Task: estimate the r2SCAN+rVV10 result for monolayer phosphorene (free-standing) containing Pt_P (remark: depends on the cell's size; the same atoms are lower as another defect; not checked against measurements).
Answer: formation energy when neutral (from fcc Pt and black P) 0.86 eV and formation energy in the neutral charge state, P chemical potential taken from the monolayer, others from the pure elements 0.95 eV

Task: estimate the r2SCAN+rVV10 result for substitutional C on one Se site with an adjacent Se vacancy on the opposite side of free-standing monolayer 2H-MoSe2 (remark: a lower bound, as the guest's own compounds aren't counted; not checked against measurements).
Answer: formation energy of the neutral defect under Mo-rich conditions, with C from graphite 2.78 eV and formation energy of the neutral defect under Se-rich conditions, with C from graphite 4.82 eV

Task: estimate the HSE06 hybrid DFT result for titanium atom replacing sulfur in a free-standing 1T-HfS2 monolayer (remark: depends on the cell's size; the same atoms are lower as another defect; a lower bound, as the guest's own compounds aren't counted; not checked against measurements).
Answer: defect formation energy in the neutral charge state, Hf-rich limit, hcp Ti reference 1.95 eV and defect formation energy in the neutral charge state, S-rich limit, hcp Ti reference 4.61 eV

Task: estimate the rev-vdW-DF2 result for Te_S–V_S complex with both defects in the same S plane of free-standing monolayer 2H-MoS2 (remark: a lower bound, as the guest's own compounds aren't counted; not checked against measurements).
Answer: E^f[D^0] at the Mo-rich limit, with solid Te as the Te reservoir 1.24 eV and E^f[D^0] at the S-rich limit, with solid Te as the Te reservoir 3.91 eV